Calculated properties

orthorhombic Ba3Mn4Hg6In (space group Immm) was studied in DFT (PBE), where its unit cell dimension a equals 4.812 Å, its unit-cell edge length b equals 11.12 Å and its cell parameter along the c axis equals 14.18 Å.
Within DFT (PBEsol), a sheet of ZrTiSeS3O2 is found to have an effective mass of electrons of 0.52 m_e.
Within DFT (PBE), tetragonal Ba3RuTi2O9 (space group P4/mmm) is found to have a mass per unit volume of 6.413 g/cm^3, an average nearest-neighbour interatomic distance of 2.168 Å, a unit cell dimension a of 4.013 Å, a cell parameter along the c axis of 12.11 Å and a ⟨dNN⟩ (Ru site, 6-fold coordination) of 2.021 Å.
Within DFT (PBE), tetragonal ordered Hf0.75Ti0.25S2 (space group I-42m) (at 6 GPa) is found to have a calculated direct band gap of 0.584 eV.
zinc-blende AlAs (space group F-43m) (-1% uniaxial strain along [111]) was studied in DFT (PBE), where its strain energy per atom equals 0.929 meV per atom and its stress along the uniaxial loading direction (positive for tension) equals -1.231 GPa.
trigonal Cd2FeClBr5 (space group P3m1) was studied in rVV10, where its enthalpy of formation equals -0.99 eV per atom.
cubic AuCuIn (space group F-43m) was studied in DFT (PBEsol), where its lowest q = 0 optical phonon frequency ν_opt (minus sign if imaginary) equals 132.7 1/cm.
trigonal ordered In0.5Ga0.5S0.25Se0.75 (space group P3m1) (-1% biaxial strain in the (0001) plane) was studied in PBE+D3(BJ), where its atomic volume equals 25.7 Å3/atom.
Within hybrid DFT (HSE06), monoclinic ordered Hf0.5Ti0.5O2 (space group P21/c) is found to have a calculated energy gap of 3.77 eV. In experiments on Hf0.5Ti0.5O2 (orthorhombic, Pbcn), the optical gap is 3.42 eV (film, as deposited, indirect allowed transition, XPS Hf:Ti 0.48:0.52, optical absorption).
rhombohedral ordered AlP0.5As0.5 (space group R3m) (-1% uniaxial strain along [1-100]) was studied in GFN1-xTB (tight binding), where its strain energy per atom equals 0.616 meV per atom and its stress along the uniaxial loading direction (positive for tension) equals -0.913 GPa.
rhombohedral CoNi2TeO6 (space group R3) (+3% biaxial strain in the (0001) plane, other dimensions held) was studied in PET-OMat-S (machine-learned potential), where its strain energy per atom equals 22.15 meV per atom and its average in-plane stress (tensile positive) equals 10.22 GPa.
Within MACE-MPA-0 (machine-learned potential), monoclinic W2MoGe2Si4 (space group Cm) (-4.5% uniaxial strain along [010]) is found to have an atomic volume of 13.8 Å3/atom.